DFT results

CH₂CH₂OH adsorbed on the Ru (0001) facet | rev-vdW-DF2 | minimum adsorbate–surface C–Ru distance 2.18 angstrom | minimum adsorbate–surface H–Ru distance 1.97 angstrom | minimum adsorbate–surface O–Ru distance 2.21 angstrom | longest C–H bond in the adsorbed species 1.16 angstrom | C-C bond length of the adsorbed species 1.52 angstrom | intra-adsorbate C–O bond length 1.46 angstrom